DFT results

r²SCAN gives Hf substituting for Sc (site 3 of 3) in Sc5Pt4Sn (P4/mmm) (1 in 20) a density of states within about 0.4 eV of the Fermi level of 0.621 states/eV per atom.

LDA gives the Ir2NiO6 (100) surface (No. 136) (6.6 Å thick layer) (remark: doubtful: it includes the strain energy of another functional's geometry) a surface energy of 2.37 J/m2.

MS0 predicts that Mo_{Ta} in TaWSi (No. 62) (substituted fraction x = 1/8) has a density of states within about 0.4 eV of the Fermi level of 0.584 states/eV per atom.

PET-MAD-S 1.6 (machine-learned potential) predicts that CsRbK4Br6 (No. 12) has a shear modulus (Hill average) of 7.97 GPa, a Young's modulus (Hill average) of 19.97 GPa, a highest zone-centre vibration of the computed cell of 145.7 cm⁻¹, an energy of mixing from CsK2Br3 and RbK2Br3 in the P-3m1 structure of 1.605 meV/atom, a Poisson's ratio (Hill average) of 0.253 and a longitudinal speed of sound in a polycrystal of 2.819 km/s.

r²SCAN gives Na_{Zn} in stannite-type Cu2ZnSnS4 (substituted fraction x = 1/4) a substitution energy of 0.15 eV.

r²SCAN predicts that HfScNi2Al10 (I4/mmm) (remark: doubtful) has an energy of mixing from HfNiAl5 and ScNiAl5 in the P4/mmm structure of -0.660 meV/atom.

HSE03 predicts that BaCaCoN2 (No. 12) has a largest spin moment on one atom of 1.597 μB.

HSE06 predicts that the Sc4Ir3Ag (11-20) surface (No. 166) (4.6 Å thick layer) (remark: doubtful) has a density of states within about 0.2 eV of the Fermi level of 0.461 states/eV per atom.

LDA gives Al2Te5 (I4/m) a mean electron mass of 0.51 m_e.

PBEsol gives V_{O}^0 (site 4 of 4) in Sr4RuFe3O12 (No. 123) (40-atom supercell, elemental reference states) (remark: doubtful: the cells may be in different spin or electronic states, so their differences needn't come from the stated change) a defect formation energy of 2.31 eV.

r²SCANh predicts that Tl2InWO3F3 (No. 146) has a calculated band gap of 3.62 eV.

HSE06 gives Ir2BiSbSe2 (P21) an onset of strong absorption (10 per μm) of 2.137 eV, a reflectance at 589 nm of 43.32 %, a refractive index at 589 nm of 4.813, an extinction coefficient at 589 nm of 0.415, a refractive index at 193 nm of 1.999 and an extinction coefficient at 193 nm of 2.385.